monoclinic WNbGe2Si2 (010) in Cm, No. 8 (8.2 Å film) was studied in DFT-PBEsol, where its density of states within about 0.2 eV of the Fermi energy equals 0.605 states/eV per atom.